First-principles data

| formula | system | method | remark | result |
|---|---|---|---|---|
| step Ir(acac)(CO)2* → Ir(CO)2* + acac* on an Ir(111) slab carrying 6.2 preadsorbed CH3 per nm² | 1.61 nm² cell, acac: acetylacetonate | RPBE//rev-vdW-DF2 | DFT didn't follow the whole path; the reactant is unbound in this method, so this means little | transition-state energy relative to the adsorbed reactant 2.97 eV |
| Ru(acac)3* → Ru(CH3C(O)CHC(CH2)O)(acac)2* + H* on CO-modified Ru(10-15) (CO coverage 5.9 nm⁻²) | 1.69 nm² cell, acac: acetylacetonate | optB88-vdW//rev-vdW-DF2 | the same calculation in rev-vdW-DF2 missed its lab check on clean surfaces' barriers | transition-state energy relative to the adsorbed reactant 0.02 eV; change in apparent activation energy relative to the clean surface, both measured from the gas phase 1.02 eV |
| RhCl(CO)2(a) → Rh(CO)2(a) + Cl(a) on the Rh(111) surface with a preadsorbed aluminum density of 11.9 atoms/nm² | in-plane cell area 1.01 nm² | optB88-vdW//rev-vdW-DF2 | the same calculation in rev-vdW-DF2 missed its lab check on clean surfaces' barriers; a bond is so stretched that an adsorbate may be little more than its pieces; an adsorbed state may be short-lived; it may split as it lands; the search may have missed a lower arrangement of the layer | transition-state energy relative to the adsorbed reactant 0.07 eV |
| N2H4* → NH2NH* + H* on ethylbenzene-precovered Mo(321) (1.2 molecules/nm²) | 1.67 nm² cell, PhEt: ethylbenzene | rev-vdW-DF2 | this method missed its lab check on clean surfaces' barriers | transition-state energy relative to the adsorbed reactant 0.52 eV; reverse activation energy relative to the separately adsorbed products 1.76 eV |